{"compound": "triclinic BaSn2VF8", "space_group": "#2", "method": "r2SCAN+U", "shortest V–F distance [Å]": 2.08, "shortest Sn–F distance [Å]": 2.10, "shortest Ba–F distance [Å]": 2.66}